Computed values

Compound	Symmetry	Method	Electronic dielectric permittivity ε_el (r2SCAN meta-GGA)
KLuW2O8	C2/c	DFT-r2SCAN	4.14
MgGa₂S₄	No. 74	DFT-r2SCAN	6.79
Li₂SiOS₂	No. 36	DFT-r2SCAN	3.40
ZnBeS₂	No. 122	DFT-r2SCAN	5.23
CuMgVO₄	No. 63	DFT-r2SCAN	5.44
LiScO₂	No. 141	DFT-r2SCAN	3.94
KBiS2	R-3m	DFT-r2SCAN	6.93
GaSe₂	No. 2	DFT-r2SCAN	6.67
Sr-åkermanite (Sr₂MgSi₂O₇)	-	DFT-r2SCAN	2.72
Ra₂NdTaO₆	No. 225	DFT-r2SCAN	4.35
B₁₆PoSe₁₅	No. 8	DFT-r2SCAN	6.99
Ag₂HgSiSe₃S	No. 1	DFT-r2SCAN	7.69
LiCdBO₃	No. 2	DFT-r2SCAN	3.13
In₃AlAs₄	No. 215	DFT-r2SCAN	10.96
CaBi2Ta2O9	Cmc21	DFT-r2SCAN	5.19
Ba5SnMo4O18	C2	DFT-r2SCAN	3.99
YAgTe₂	No. 113	DFT-r2SCAN	9.74
PbTiTeO₆	No. 149	DFT-r2SCAN	4.67
Sr₃CaS₄	No. 65	DFT-r2SCAN	4.38
PbGeS₃	No. 14	DFT-r2SCAN	6.79
Ti₃GeO₈	No. 21	DFT-r2SCAN	5.42
CuBS2	I-42d	DFT-r2SCAN	7.80
3R-AgScO₂	-	DFT-r2SCAN	5.38
Be₂GeSiN₄	No. 82	DFT-r2SCAN	4.60